DFT results

SnCu₂BaSeS₃ [P1] was studied in r2SCAN, where its refractive index for light polarized at θ = 69° from z and φ = −80° from x equals 2.338, its refractive index for light polarized at θ = 64° from z and φ = 180° from x equals 2.702 and its refractive index for light polarized at θ = 34° from z and φ = 44° from x equals 2.890.
Within r2SCAN, rubidium hydrogen sulphate [P2₁/c] is found to have a vibrational Helmholtz free energy at 50 K of 114 meV atom⁻¹, a vibrational Helmholtz free energy at 100 K of 111 meV atom⁻¹, a vibrational Helmholtz free energy at 200 K of 97 meV atom⁻¹, a vibrational Helmholtz free energy at 298 K of 77 meV atom⁻¹, a vibrational Helmholtz free energy at 600 K of -14 meV atom⁻¹ and a vibrational Helmholtz free energy at 1000 K of -182 meV atom⁻¹.
Within PBEsol + spin-orbit coupling, PtRhMg₄Si₂ [P-6m2] is found to have a phonon energy at 50% accumulation of the 77 K electrical resistivity of 14 meV.
Within r2SCAN + spin-orbit coupling, holes in the valence band of Ag₂BaSiSe₂S₂ [C2] is found to have a Seebeck coefficient at 900 K and a carrier concentration of 1e+18 cm⁻³ of 532 uV/K, a Seebeck coefficient at 900 K and a carrier concentration of 1e+19 cm⁻³ of 338 uV/K and a Seebeck coefficient at 900 K and a carrier concentration of 1e+20 cm⁻³ of 158 uV/K.